According to LAK on r2SCAN geometries, an O atom (bonded to 3 In and 1 Zn; 3.10 Å from the defect) at interstitial H (charge -1; as a hydroxyl; nearest metals Zn at 2.6 Å, In at 2.6 Å, In at 2.7 Å, In at 2.8 Å and In at 2.8 Å) in amorphous ternary oxide containing indium and zinc in a mole ratio of 5 to 1 (remark: such values missed their lab check; a learned potential made the glass; it may ionize in a larger cell; metals trap two of the electrons, and in HSE06 such forms are almost never as stable as charge +1; includes a lasting rearrangement of the glass) has a NQCC C_Q for ¹⁷O of 2.58 MHz.